Simulation summary

Calculations on a vacant silicon site in zircon-type ZrSiO<sub>4</sub> (total magnetic moment 1 μB for q = -1 and 0 μB for q = -2, metastable configuration at q = -1) with HISS (remark: one charge is never the lowest (negative U); such values missed their lab check) yield an E<sub>em</sub>^vert (e⁻ capture, initial q = -1) of 1.93 eV, an E<sub>abs</sub> for electron photoemission to the conduction band from q = -2 (vertical) of 5.77 eV, a vertical transition energy for radiative hole capture, initial charge state -2 of 1.65 eV and a vertical optical ionization energy, hole to the valence band, initial charge state -1 of 5.48 eV.

With r²SCAN, we obtain for a carbon-for-oxygen substitution in bixbyite In<sub>2</sub>O<sub>3</sub> (total magnetic moment 1 μB for q = +5 and 0 μB for q = +4, metastable configuration at q = +4) (remark: it has rearranged away from the named sites; one charge is never the lowest (negative U); the same atoms are lower as another defect; an unsure charge correction; the host also self-traps holes; such energies were too low in their lab check) a vertical transition energy for radiative hole capture, initial charge state +4 of 0.06 eV.

With HISS, we obtain for a tantalum-for-hafnium substitution paired with a nitrogen-for-oxygen substitution in monoclinic HfO<sub>2</sub> (space group P2<sub>1</sub>/c) (O site, CN = 4 (Hf), d<sub>avg</sub> = 2.20 Å, M = 0 μB (q = 0), 1 μB (q = -1)) (remark: the host also self-traps holes; such values missed their lab check) a vertical transition energy for radiative hole capture, initial charge state -1 of 4.65 eV and a vertical optical ionization energy, hole to the valence band, initial charge state 0 of 6.52 eV.

Calculations on a vacant titanium site in anatase TiO<sub>2</sub> (total magnetic moment 2 μB for q = 0 and 1 μB for q = -1, metastable configuration at q = -1) with HSE06 (remark: one charge is never the lowest (negative U); the host also self-traps holes; such energies were too low in their lab check) yield a vertical transition energy for radiative hole capture, initial charge state -1 of 0.57 eV.

Calculations on Nb on Zr's site in monoclinic ZrO2 (space group P21/c) (net spin 1 μB at charge 0 and 2 μB at charge -1) with DD-r2SCAN (remark: the host also self-traps holes; such values missed their lab check) yield a vertical transition energy for radiative hole capture, initial charge state -1 of 3.83 eV and a vertical optical ionization energy, hole to the valence band, initial charge state 0 of 5.66 eV.

Calculations on a vacant nitrogen site paired with a boron-for-aluminum substitution in wurtzite AlN (space group P6<sub>3</sub>mc) (total magnetic moment 1 μB for q = -2 and 0 μB for q = -3, metastable configuration at q = -2) with HISS (remark: it has rearranged away from the named sites; one charge is never the lowest (negative U); the same atoms are lower as another defect; such values missed their lab check) yield an E<sub>em</sub>^vert (e⁻ capture, initial q = -2) of 0.08 eV, an E<sub>abs</sub> for electron photoemission to the conduction band from q = -3 (vertical) of 2.06 eV, a vertical transition energy for radiative hole capture, initial charge state -3 of 4.56 eV and a vertical optical ionization energy, hole to the valence band, initial charge state -2 of 6.54 eV.

Calculations on interstitial oxygen in ordered Hf<sub>0.5</sub>Zr<sub>0.5</sub>O<sub>2</sub> (space group Pc) (spin-polarized, total moment 0 μB at charge state 0 and 1 μB at charge state -1) with HISS (remark: a lower electronic state was found; one charge is never the lowest (negative U); the host also self-traps holes; such values missed their lab check) yield a vertical transition energy for radiative hole capture, initial charge state -1 of 0.14 eV.

Calculations on a mercury-for-magnesium substitution in MgO (space group Fm-3m) (spin-polarized, total moment 1 μB at charge state +1 and 0 μB at charge state 0) with HSE06 (remark: such energies were too low in their lab check) yield an E<sub>em</sub>^vert (e⁻ capture, initial q = +1) of 4.40 eV, an E<sub>abs</sub> for electron photoemission to the conduction band from q = 0 (vertical) of 6.51 eV and a vertical optical ionization energy, hole to the valence band, initial charge state +1 of 2.14 eV.

Calculations on a cadmium-for-gallium substitution in β-Ga<sub>2</sub>O<sub>3</sub> (space group C2/m) (Ga site, CN = 6 (O), d<sub>avg</sub> = 2.00 Å, M = 2 μB (q = +1), 1 μB (q = 0)) with HSE06 (remark: such energies were too low in their lab check) yield an E<sub>em</sub>^vert (e⁻ capture, initial q = +1) of 2.90 eV.

With DD-r2SCAN, we obtain for arsenic on a lattice site paired with arsenic on a lattice site in diamond cubic Si (space group Fd-3m) (spin-polarized, total moment 1 μB at charge state +1 and 0 μB at charge state 0) (remark: it has rearranged away from the named sites; the pair isn't bound at some charges; such values missed their lab check) an E<sub>em</sub>^vert (e⁻ capture, initial q = +1) of 0.21 eV, an E<sub>abs</sub> for electron photoemission to the conduction band from q = 0 (vertical) of 1.01 eV, a vertical transition energy for radiative hole capture, initial charge state 0 of 0.13 eV and a vertical optical ionization energy, hole to the valence band, initial charge state +1 of 0.94 eV.

Calculations on Al on Ga's site next to interstitial F in InGaZnO4 (space group P2/m) (with its cations ordered, net spin 2 μB at charge +1 and 1 μB at charge 0) with DD-r2SCAN (remark: the same atoms are lower as another defect; such values missed their lab check) yield an E<sub>em</sub>^vert (e⁻ capture, initial q = +1) of 1.62 eV and a vertical optical ionization energy, hole to the valence band, initial charge state +1 of 2.46 eV.

Calculations on a hydrogen interstitial paired with a phosphorus-for-silicon substitution in low quartz (SiO<sub>2</sub>) (total magnetic moment 1 μB for q = +1 and 0 μB for q = 0, metastable configuration at q = 0) with r²SCAN (remark: it has rearranged away from the named sites; one charge is never the lowest (negative U); such energies were too low in their lab check) yield an E<sub>em</sub>^vert (e⁻ capture, initial q = +1) of 2.65 eV, an E<sub>abs</sub> for electron photoemission to the conduction band from q = 0 (vertical) of 6.30 eV, a vertical transition energy for radiative hole capture, initial charge state 0 of 0.31 eV and a vertical optical ionization energy, hole to the valence band, initial charge state +1 of 3.96 eV.